Computed values

4H-SiC (P63mc), Au on Si's site, 4H polytype, hexagonal (h) Si site, charge -1, 2 unpaired electrons, no free-carrier scattering, 1e20 defects/cm³
functional: r²SCAN + T-matrix and Boltzmann transport
remark: this method missed its lab check on dopants that give free carriers; the defect's scattering is probably a little low; leaves out scattering by the defect's spin or reorientation; the force constants are rough; sensitive to a small gap between the defect's levels
mean phonon-defect scattering rate from the force-constant change alone (2 THz): 7.6 ns⁻¹
mean phonon-defect scattering rate from the force-constant change alone (3 THz): 81 ns⁻¹
mean phonon-defect scattering rate from the force-constant change alone (4 THz): 550 ns⁻¹
mean phonon-defect scattering rate from the force-constant change alone (6 THz): 210 ns⁻¹
mean phonon-defect scattering rate from the force-constant change alone (8 THz): 160 ns⁻¹
mean phonon-defect scattering rate from the force-constant change alone (12 THz): 110 ns⁻¹

wurtzite AlN (No. 186), Ge replacing N, net charge +1, S = 1 spin state, roughly Cs-symmetric
functional: DD-PBE0 on HSE06 geometries
net spin on all the Al atoms: 0.47 electrons
net spin on all the Ge atoms: 0.93 electrons
net spin on all the N atoms: 0.60 electrons

dehydrated a-SiO₂ (strained, exposed Si sites, 1.4 free OH nm⁻²), F atom (in CF2; bonded to C; one of 2 alike) of reacted CF2 (inserted into a surface Si-O bond), surface concentration Γ = 0.69 nm⁻²
functional: HSE06 ΔSCF on r²SCAN+rVV10 geometries
remark: its lab check passed, but had no case like this; one small patch, and a learned potential made the glass; the surface is metastable, as it has a lower form; other products may be lower
core-level F 1s binding energy (from the vacuum level of the adsorbate-free surface, calibrated to one measured line): 692.84 eV

clean InP(110), reaction AsH2C(CH3)3(g) → AsHC(CH3)3* + H* (dissociative adsorption; AsHC(CH3)3 goes to the In atom and H to the P atom) at two top atoms that surface each other across a trough (bare In and bare P), 1.47 nm² cell
functional: RPBE//r²SCAN+rVV10
remark: r2SCAN+rVV10 missed its lab check on barriers
activation barrier (from the adsorbed state): 0.42 eV
transition-state energy (relative to the separated reactants): 0.30 eV
reverse barrier: 0.31 eV